{"formula": "uncovered MgO (100) crystal face", "case": "etch step *OH + *OH → *O + H2O(g) (H2O forming from OH and a neighbouring OH; once the site has reacted with 2 HF), simulation box with 1.41 nm² in-plane area", "xc": "rev-vdW-DF2//r2SCAN+rVV10", "remark": "not checked against measurements; a better way to the gas may need less", "energy required to desorb the volatile reaction product [eV]": 1.42}
{"formula": "amorphous hydrogenated silicon nitride (SiN:H) with 20 atomic percent hydrogen (simulation cell Si44N62H26)", "case": "reaction Si-H + NH3 → Si-NH2 + H2 of one molecule with one Si-H bond, r(Si–H) = 1.49 Å, one bond selected for low E_product, attacked Si CN = 1 (H) + 3 (N), leaving H CN = 1 (Si)", "xc": "transition-state theory on r2SCAN+rVV10", "remark": "not checked against measurements; the glass is a bond-switching model; may be several orders of magnitude too high; no tunnelling or back reaction", "log₁₀ k (k in s⁻¹, from the reactant complex, 25 °C)": -32.3, "common logarithm of the rate per bond in s⁻¹ at sorption equilibrium with 1 bar of gas at 25 °C": -32.3}